{"compound": "selenium", "space_group": "Pmma", "system": "(010) plane strained biaxially by +1.5%", "method": "DFT (PBEsol)", "remark": "doubtful", "strain-induced change in total energy [meV per atom]": 3.441}